Simulation summary

DFT (r2SCAN) gives a carbon atom occupying a nitrogen lattice site (next to 3 Hf and 3 Zr) in ordered Hf0.5Zr0.5N (C2/m) (6.25% C-doped) an average DOS within approximately ±0.4 eV of the Fermi level of 0.298 states/eV per atom.
DFT (r2SCAN) gives Cl6 Rb2 Sb1 (Fm-3m) an average DOS within approximately ±0.4 eV of the Fermi level of 0.256 states/eV per atom.
DFT (r2SCAN) predicts that pyrite-type CuSe2 has an average DOS within approximately ±0.4 eV of the Fermi level of 0.558 states/eV per atom.
DFT (r2SCAN) predicts that a neutral C vacancy in V2AlC MAX phase (P63/mmc) (32-atom cell) has an average DOS within approximately ±0.4 eV of the Fermi level of 0.582 states/eV per atom.